Formula & Symmetry & System & Theory & Remark & Result & experimental value \\
\hline
SnInPt4Ba2 & P-3m1, trigonal & neutral platinum monovacancy (next to 3 In and 3 Pt), 32-atom cell, μi = μi(pure element) & PET-OMat-S (machine-learned potential) & - & E_form 0.61 eV & - \\
(110)-oriented Hg2SSe surface & I-42d, tetragonal & d_slab = 12.7 Å & r2SCAN+rVV10 & - & CBM depth below vacuum 5.01 eV & - \\
NbS2 & P-6m2, hexagonal & - & HSE06+D3(BJ) & - & electronic density of states near the Fermi level (within about 0.4 eV) 0.603 states/eV per atom & - \\
rock-salt BaPo & - & - & PBEsol+D3 & - & computed band gap 1.74 eV & - \\
(110)-oriented SnGa2Te surface & I-42d, tetragonal & d_slab = 6.5 Å & HISS+SOC & - & computed band gap 0.43 eV & - \\
Sc2SiS & Cmcm, orthorhombic & substitutional germanium impurity at the silicon site, sublattice concentration 1/8 & HSE06 & - & electronic density of states near the Fermi level (within about 0.4 eV) 0.388 states/eV per atom & - \\
Ga3Sc4Ge & Pmm2, orthorhombic & substitutional tin impurity at the gallium site (site 1 of 3), sublattice concentration 1/12 & r2SCAN+SOC & - & electronic density of states near the Fermi level (within about 0.4 eV) 0.654 states/eV per atom & - \\
(110)-oriented Pt4CoFe3 surface & P4/mmm, tetragonal & d_slab = 7.6 Å & WC & doubtful: it includes the strain energy of another functional's geometry & γ_surf 2.73 J m-2 & - \\
high-temperature hexagonal Al2BaO4 & - & - & r2SCAN & - & lattice constant a 5.204 Å; c 8.894 Å & a = 5.22, c = 8.78 Å (H2_8) \\
NiCoPt5Fe3 & Pm, monoclinic & - & r2SCAN & - & calculated density 15.30 g/cc; mean nearest-neighbour distance 2.650 Å; lattice constant a 6.069 Å; b 3.687 Å; c 6.114 Å; interaxial angle β in the conventional cell 90.22 deg & - \\
GaAl2N3 & P31m & (10-10) surface, 9.4 Å film & sX-LDA & - & ionisation energy 6.58 eV & - \\
(11-20)-oriented ZnHg2CdS4 surface & P3m1, trigonal & d_slab = 6.1 Å & HSE06 & - & CBM depth below vacuum 4.00 eV & - \\
Bi2Ba5P & P-1, triclinic & substitutional germanium impurity at the bismuth site, sublattice concentration 1/8 & PBEsol & - & electronic density of states near the Fermi level (within about 0.4 eV) 0.570 states/eV per atom & - \\
(111)-oriented VK2Br6 surface & Fm-3m, cubic & d_slab = 11.7 Å & PBEsol+DMFT & - & largest long-lived d-shell local moment in the paramagnetic state 1.113 μB; largest equal-time local magnetic moment of any d shell 1.746 μB & - \\
NbSc2LiO6 & R3, rhombohedral & neutral niobium monovacancy, 40-site supercell & r2SCAN & - & total spin moment per cell 5 μB; maximum atom-resolved spin moment 0.782 μB & - \\
MoWS3Se & P2/m, monoclinic & - & HSE06+D3 & - & lattice constant a 5.488 Å; b 3.169 Å; c 12.71 Å; calculated density 6.832 g/cc; mean nearest-neighbour distance 2.404 Å; interaxial angle β in the conventional cell 90.45 deg & - \\